{"compound": "monoclinic (P21/c) Hf0.5Zr0.5O2 with Er on 18.8% of the cation sites and compensating vacancies on 4.69% of the O sites", "system": "stress-free, one quasi-random Hf13Zr13Er6O61 cell", "method": "PBEsol", "direction-averaged clamped-strain static permittivity": 18.3, "lowest eigenvalue of the clamped static dielectric tensor": 16.2, "intermediate principal low-frequency dielectric constant at constant strain, ionic plus electronic": 18.8, "highest principal component of the static clamped-strain permittivity": 20.0}
{"compound": "α-GaN", "system": "Zn-for-Ga substitution, in the growth that favours it most, with chemical potentials relative to the elements of 0 eV for Zn and -0.27 eV for Ga", "method": "r2SCAN with HSE06 band edges + a polaron self-interaction correction", "remark": "not checked against measurements", "E_form at the VBM (q = 0) [eV]": 2.57}
{"compound": "amorphous Al2O3 with 7.2 OH per nm²", "system": "reaction [C5H7O2]* + Ru(EtCp)2 → EtCp* + [C5H7O2]Ru(EtCp)* (Ru(EtCp)2 = bis(ethylcyclopentadienyl)ruthenium) at a full inhibitor layer of acetylacetone (enol) (bound by Hacac + OH* → C5H7O2* + H2O; 3.6 per nm²), 1.11 nm² cell, gas at 10 Pa", "method": "transition-state theory on rev-vdW-DF2//r2SCAN+rVV10", "remark": "not checked against measurements; a surface atom is drawn up, over an unknown barrier; from a constrained structure, not a true saddle; one patch of a glass that a learned potential made; the slab has a lower form; with estimated vibrations", "lg of the reactive collision probability at the surface at 250 °C": -40.4}
{"compound": "AlCl₂I adsorbed on NiAl(110) exposing both Al and Ni atoms", "method": "rev-vdW-DF2", "remark": "a pose with a barely broken bond is lower; some starts fell apart, so it may be short-lived", "ΔZPE_ads [eV]": 0.01, "Bader charge on the adsorbate (net) [e]": -0.07, "adsorption-induced work function shift Δφ for a surface area of 0.94 nm² per adsorbate [eV]": 0.32, "top harmonic vibrational frequency of the adsorbed species [1/cm]": 477}
{"compound": "gaseous WHCl⁺", "system": "quartet, cation of: chlorohydridotungsten", "method": "ωB97X-D3(BJ)", "W–H separation [Å]": 1.679, "W–Cl separation [Å]": 2.149, "Cl–W–H angle [deg]": 111}
{"compound": "α-GeTe", "space_group": "R3m", "system": "interstitial Al", "method": "r2SCAN+rVV10", "remark": "the guest may have taken a host atom's site; this charge state isn't settled", "QTAIM charge of the Al atom with the defect in the -1 charge state [e]": 1.79}
{"compound": "CH₃OH* dissociation to CH₂OH* + H* at the (111) surface of molybdenum", "method": "optB88-vdW//rev-vdW-DF2", "remark": "the same calculation in rev-vdW-DF2 missed its lab check", "energy barrier for the surface reaction from the adsorbed initial state [eV]": 0.88, "E_TS relative to the gas-phase reactant [eV]": -0.05}
{"compound": "gaseous CoH2Cl", "system": "name: chlorodihydridocobalt", "method": "ωB97M-V//ωB97X-D3(BJ)", "remark": "a ground state's spin is unsure; a species has a lower, rearranged form", "singlet–quintet electronic energy gap (E_quintet − E_singlet) [eV]": 0.16}
{"compound": "one Re atom on free-standing graphene with a four-atom hole (one C and its three neighbours)", "method": "r2SCAN+rVV10", "remark": "not checked against measurements; the atom falls into the opening, which then holds it; leaving the opening costs more", "penetration barrier through the sheet from the landing site [eV]": 0.00}
{"compound": "amorphous InGaZnO₄ surface with an OH density of 6.9 nm⁻²", "system": "reaction O-Ta(NtBu)(NEt2)2* + H2O → O-Ta(NtBu)(NEt2)(OH)* + HNEt2 (co-reactant's ligand exchange; following O-H* + Ta(NtBu)(NEt2)3 → O-Ta(NtBu)(NEt2)2* + HNEt2; the grafted Ta is bonded to two O of the surface), 1.16 nm² cell", "method": "transition-state theory on rev-vdW-DF2//r2SCAN+rVV10", "remark": "r2SCAN+rVV10 missed its lab check on barriers; a higher saddle may lie on the way; one patch of a glass that a learned potential made; the reference surface relaxed to a lower form", "log10 of the surface reaction rate constant in s⁻¹, starting from the adsorbed state, at 400 °C": 7.2}
{"compound": "amorphous Ga-Zn oxide (Ga:Zn = 1:2)", "system": "Ga atom (bonded to 4 O; 3.93 Å from the defect) at an O vacancy holding two H (charge 0; as two H on metals; the missing O was bonded to 1 Ga and 3 Zn; nearest metals Zn at 1.6 Å, Ga at 1.9 Å, Zn at 1.9 Å, Zn at 3.0 Å and Zn at 3.2 Å)", "method": "HSE06 on r2SCAN geometries", "remark": "such values missed their lab check; a learned potential made the glass", "⁷¹Ga NMR quadrupolar coupling parameter C_Q [MHz]": 31.2}
{"compound": "aqueous conversion of [Sc(NH3)(H2O)7]³⁺ (square antiprismatic, singlet) to [Sc(NH3)(H2O)6]³⁺ (capped octahedral, singlet)", "system": "balanced by liquid water", "method": "ωB97M-V/SMD//B3LYP-D4 with 12 explicit outer waters and a learned potential's vibrations", "remark": "not checked against measurements; unsure by about 10 kJ/mol", "ΔG°(25 °C) [kJ mol⁻¹]": 11.0}